First-principles data

crystal & space group & case & method & result \\
\hline
Cs2GeClBr5 & I4mm & - & HSE06 & calculated smallest valence-to-conduction band gap at the same k-point 2.300 eV \\
C8H10 & Pbca & -4.5% isotropic strain within the (100) plane & HSEsol & calculated smallest valence-to-conduction band gap at the same k-point 6.970 eV \\
ZnAl2O4 & Cmcm & - & vdW-DF3-opt1 & calculated smallest valence-to-conduction band gap at the same k-point 3.769 eV \\
Cd3HgS4 & Amm2 & +1.5% isotropic strain within the (010) plane & HSE06 & calculated smallest valence-to-conduction band gap at the same k-point 1.665 eV; median optical transition energy 6.540 eV; E(ε) − E(0) 2.841 meV atom⁻¹; average in-plane stress (σxx + σyy)/2 (tensile > 0) 1.215 GPa \\
Cs3NaSe4 & Immm & in the unit cell of Cs3NaTe4 & MS2 & calculated smallest valence-to-conduction band gap at the same k-point 1.373 eV \\
double perovskite Ba2ZnWO6 & - & - & HSE06 & calculated smallest valence-to-conduction band gap at the same k-point 4.601 eV \\
Pb2CdS2Se & Imm2 & shear strain of +2.25% between the [001] and [100] directions & HSE06 & calculated smallest valence-to-conduction band gap at the same k-point 1.611 eV; direction-averaged hole mass mh (harmonic mean) 0.255 mₑ; E(ε) − E(0) 1.091 meV atom⁻¹; shear stress σs 0.617 GPa \\
C2H5N11O2 & P-1 & at 3 GPa & HSE06+D3 & calculated smallest valence-to-conduction band gap at the same k-point 3.084 eV \\
SrTiF6 & Fm-3m & - & ωB97X & calculated smallest valence-to-conduction band gap at the same k-point 12.53 eV \\
CaY2O4 & Fd-3m & - & HSE06 & calculated smallest valence-to-conduction band gap at the same k-point 5.931 eV; VRH shear modulus G 51.90 GPa; E_Hill 136.1 GPa; elastic stiffness constant C11 169.7 GPa; elastic stiffness constant C12 95.56 GPa; elastic stiffness constant C44 65.00 GPa \\
SbGaCl6 & C2 & - & GW (G0W0 from HSE06) & calculated smallest valence-to-conduction band gap at the same k-point 5.205 eV; median optical transition energy 9.165 eV \\
MgPb3Se2Te2 & Cmm2 & - & HSE06 & calculated smallest valence-to-conduction band gap at the same k-point 1.093 eV; median optical transition energy 3.162 eV \\